* K2HF (space group P4/mmm), +3% biaxial strain in the (110) plane: PBE calculated lowest direct band-gap energy E$_{dir}$ 4.130 eV
* ordered GaTe$_{0.5}$Se$_{0.5}$ (space group P3m1, trigonal), biaxial ε$_∥$ = -0.8%, (0001) plane: PET-OMat-S+D3(BJ) (machine-learned potential) V/N 26.8 Å^3/atom
* WMo$_6$ (space group Fmmm, orthorhombic): PBEsol cell length a 3.132 angstrom, length of lattice vector b 4.433 angstrom, c-axis length 31.06 angstrom, density 11.70 g cm⁻³, average distance from each atom to its closest neighbor 2.712 angstrom, minimum distance from Mo to its nearest neighbors 2.711 angstrom
* Ca$_3$In (space group Fm$\bar{3}$m, cubic): WC DOS within ~0.2 eV of E$_F$ 0.665 states/eV per atom, Fermi-surface average of v$_F$ 4.155 10⁵ m/s
* CsKAgInCl$_6$ (space group P4$_2$/mmc, tetragonal): PET-MAD-S 1.6 (machine-learned potential) formation energy -1.65 eV atom⁻¹
* TaNbSSe$_3$ (space group P3m1, trigonal), biaxial ε$_∥$ = +1.5%, (0001) plane: PBE+D3(BJ) (0001) out-of-plane strain -0.688 %
* Cs$_3$Ag$_3$Bi$_2$ (space group P$\bar{6}$m2, hexagonal): PET-OMAD-S (machine-learned potential) formation energy 0.21 eV atom⁻¹
* willemite-II Si$_3$N$_4$, biaxial ε$_∥$ = +3%, (001) plane: r2SCAN+rVV10 calculated electronic band gap 4.38 eV; vs observed: unstrained Si3N4 (amorphous): band gap 5.0 eV (stoichiometric)
* TaCrMoC3 (space group P3m1), -1% biaxial strain in the (0001) plane: PBEsol calculated electronic band gap 0.00 eV
* Ge$_3$S$_4$Se$_2$ (space group P$\bar{3}$m1, trigonal): optB88-vdW formation energy -0.25 eV atom⁻¹
* NiNbS$_4$ (space group P$\bar{6}$m2, hexagonal): PBE+D3(BJ) V/N 17.6 Å^3/atom
* Li-Er-In compound Li2ErIn (space group Fm-3m): PBE density 5.810 g cm⁻³, average distance from each atom to its closest neighbor 3.017 angstrom, cell length a 6.968 angstrom, average distance from the Er site to its 8 nearest neighbors 3.017 angstrom
* monoclinic SrBiO$_3$, biaxial ε$_∥$ = +3%, (001) plane: r2SCAN CBM effective mass 0.36 m₀
* TiSi2C3 (space group P63mc): PBEsol (remark: doubtful: it includes the strain energy of another functional's geometry) formation energy -0.12 eV atom⁻¹
* CsCl-type RuSi (space group Pm-3m), +1.5% biaxial strain in the (110) plane: r2SCAN minimum optical phonon frequency ω$_{min}$ at the Γ point (imaginary modes negative) 186.3 1/cm
* Ag5CuSn2 (space group Pmm2): PET-OMat-S (machine-learned potential) bulk modulus 74 GPa